{"compound": "CuO₃Si", "space_group": "Pmma", "system": "-0.8% biaxial strain in the (001) plane", "method": "r2SCAN+D3(BJ)", "remark": "not the ground state; doubtful", "electron effective mass [electron masses]": 2.35}